Calculated properties

Task: estimate the DFT (PBEsol) result for the (0 0 1) facet of tetragonal barium indium oxide (Ba4In2O) (I41/amd) (22.8 Å film).
Answer: near-Fermi-level density of states (DOS, window half-width ≈ 0.2 eV) 0.855 states/eV per atom

Task: estimate the DFT (r2SCAN) result for the B19 AuTi(1 0 0) surface (Pmma) (13.8 Å film).
Answer: near-Fermi-level density of states (DOS, window half-width ≈ 0.2 eV) 0.725 states/eV per atom, spin polarisation of the electronic states near the Fermi level 17.34 % and maximum local spin moment 1.179 Bohr magnetons

Task: estimate the DFT-LDA result for the (1 0 0) facet of tetragonal iridium palladium silicide (Ir2PdSi2) (P4/mbm) (7.0 Å film).
Answer: near-Fermi-level density of states (DOS, window half-width ≈ 0.2 eV) 0.514 states/eV per atom

Task: estimate the vdW-DF-C09 result for the tetragonal Ir-Zn-Ga compound Ir2ZnGa(1 1 0) surface (P4/mmm) (8.5 Å film).
Answer: near-Fermi-level density of states (DOS, window half-width ≈ 0.2 eV) 0.588 states/eV per atom

Task: estimate the r²SCAN+SOC result for the (0 1 0) facet of monoclinic silver bismuth telluride (Ag5BiTe6) (C2/m) (6.2 Å film).
Answer: near-Fermi-level density of states (DOS, window half-width ≈ 0.2 eV) 0.695 states/eV per atom

Task: estimate the DFT-LDA result for the (110) surface of MgAg8Sn2 (C2/m) (7.9 Å film).
Answer: near-Fermi-level density of states (DOS, window half-width ≈ 0.2 eV) 0.452 states/eV per atom

Task: estimate the r²SCAN+SOC result for the (0 1 0) facet of monoclinic silver gold sulfide (AgAuS2) (C2/m) (5.4 Å film).
Answer: near-Fermi-level density of states (DOS, window half-width ≈ 0.2 eV) 0.761 states/eV per atom

Task: estimate the DFT (PBEsol) result for the tetragonal Mn-Co-Ga compound MnCo5Ga4(1 1 0) surface (P4/mmm) (6.0 Å film).
Answer: near-Fermi-level density of states (DOS, window half-width ≈ 0.2 eV) 1.104 states/eV per atom, spin polarisation of the electronic states near the Fermi level 15.26 % and maximum local spin moment 3.163 Bohr magnetons

Task: estimate the r²SCAN+SOC result for the (1 0 0) facet of orthorhombic hafnium iridium silicide (Hf2IrSi2) (Immm) (3.8 Å film).
Answer: near-Fermi-level density of states (DOS, window half-width ≈ 0.2 eV) 0.891 states/eV per atom

Task: estimate the r²SCAN+D4 result for B2 BeCu.
Answer: near-Fermi-level density of states (DOS, window half-width ≈ 0.2 eV) 0.232 states/eV per atom and average Fermi velocity 11.82 10⁵ m/s

Task: estimate the DFT (PBEsol) result for a (10-10) film of Hf2Ni4ZnGa (about 10 Å thick, with Co for the outermost Ni) (remark: doubtful).
Answer: near-Fermi-level density of states (DOS, window half-width ≈ 0.2 eV) 0.693 states/eV per atom

Task: estimate the HSEsol result for the (0 1 0) facet of monoclinic ruthenium cobalt nickel germanide (Ru2CoNiGe4) (Cm) (9.3 Å film).
Answer: near-Fermi-level density of states (DOS, window half-width ≈ 0.2 eV) 0.293 states/eV per atom